Calculated properties

According to HSE06 on r²SCAN geometries, a Zn atom (bonded to 4 O; 3.60 Å from the defect) at interstitial H (charge +1; as a hydroxyl; nearest metals Ga at 2.5 Å, Zn at 2.5 Å, Zn at 2.5 Å, Zn at 2.6 Å and Ga at 3.0 Å) in InGaZnO4 in the amorphous phase (remark: such values missed their lab check; a learned potential made the glass) has a ⁶⁷Zn quadrupole coupling constant (C_Q) of 25.0 MHz.